C<sub>19</sub>H<sub>12</sub>F<sub>4</sub>I<sub>2</sub>O<sub>2</sub>S (space group P-1) by r2SCAN+rVV10 -> mean Bader basin volume (C) 10.3 Å³, mean Bader basin volume (H) 6.6 Å³, mean Bader basin volume (O) 15.5 Å³, mean Bader basin volume (S) 16.8 Å³, mean Bader basin volume (I) 44.8 Å³, mean Bader basin volume (F) 15.9 Å³
C5H5CuN6O (space group P21/c) by r2SCAN+rVV10 shifted to the HSE06 gap -> refractive index at long wavelengths 2.07, electronic permittivity 4.30, refractive index at 589 nm 2.10, birefringence at long wavelengths 0.712, birefringence at 589 nm 0.562, onset of direct absorption at 1 per μm 1.35 eV
Si2(CN2)N2 (space group Aea2) by DFT-r2SCAN -> electron density of states mass 2.2 m_e, effective density of conduction states at 300 K 7.9e+19 per cm³, distance to the next conduction band 0.19 eV, hole mass 3.2 m_e, hole density of states mass 5.4 m_e, effective density of valence states at 300 K 3.1e+20 per cm³
La<sub>4</sub>GeN<sub>2</sub> (space group Cmcm) by DFT-r2SCAN -> electrons per atom (filled shells, Ge 4p) 2.9, band centre from the Fermi level (filled shells, Ge 4p) -1.52 eV, electrons per atom (filled shells, N 2p) 3.9, band centre from the Fermi level (filled shells, N 2p) -2.85 eV
Cs<sub>2</sub>SrCrCl<sub>6</sub> (space group I4/mmm) by r2SCAN+U+rVV10 -> nearest neighbours (Cr–Cl) 2.41 Å, nearest neighbours (Sr–Cl) 2.80 Å, nearest neighbours (Cs–Cl) 3.70 Å
CsCrP<sub>2</sub>S<sub>7</sub> (space group C2) by DFT-r2SCAN -> electron effective mass 5.30 m_e
BaAuBi (space group P-6m2) by r2SCAN+rVV10 -> elastic constant (C11) 101 GPa, elastic constant (C12) 54.8 GPa, elastic constant (C13) 17.7 GPa, elastic constant (C33) 65.2 GPa, elastic constant (C44) 18.9 GPa
Mn<sub>2</sub>Co<sub>2</sub>NiPtGa<sub>2</sub> (space group P-4m2) by DFT-r2SCAN -> shear modulus 84.4 GPa, Young's modulus 219 GPa, Poisson ratio 0.30, density 10.2 g/cm³, hydrostatic bulk modulus 179 GPa, universal anisotropy index 1.4
BaCuPdF<sub>6</sub> (space group C2) by DFT-r2SCAN -> magnetisation 0.079 T
C<sub>7</sub>H<sub>14</sub>Cl<sub>2</sub>N<sub>4</sub>O<sub>2</sub>Zn (space group P-1) by r2SCAN+rVV10 -> electron density of states mass 8.9 m_e, effective density of conduction states at 300 K 6.7e+20 per cm³, distance to the next conduction band 0.00 eV, hole mass 33 m_e, hole density of states mass 13 m_e, effective density of valence states at 300 K 1.2e+21 per cm³
K6Na3AlSb4 (space group P63/mmc) by r2SCAN+rVV10 -> bulk modulus 20 GPa
CsNiTiOF<sub>5</sub> (space group Imma) by r2SCAN+U -> energy above hull 22 meV/atom, density 4.24 g/cm³
K<sub>4</sub>NaCuO<sub>2</sub>Se (space group P4/mmm) by r2SCAN+rVV10 shifted to the HSE06 gap -> refractive index at 589 nm (across c) 1.82, refractive index at 589 nm (along c) 1.85
SrLa<sub>4</sub>As<sub>5</sub> (space group Immm) by r2SCAN+rVV10 -> states at the Fermi level per eV per atom of its element (Sr 4d) 0.22, states at the Fermi level per eV per atom of its element (La 5d) 0.17, states at the Fermi level per eV per atom of its element (La 4f) 0.13, states at the Fermi level per eV per atom of its element (As 4s) 0.002, states at the Fermi level per eV per atom of its element (As 4p) 0.92
IrAuZn2 (space group I4/mmm) by DFT-r2SCAN -> permittivity at 633 nm (ε1) -5.6, permittivity at 633 nm (ε2) 17
NiSn(SO<sub>4</sub>)<sub>2</sub> (space group C2/m) by r2SCAN+U -> nearest neighbours (S–O) 1.45 Å, nearest neighbours (Ni–O) 2.01 Å, nearest neighbours (Sn–O) 2.55 Å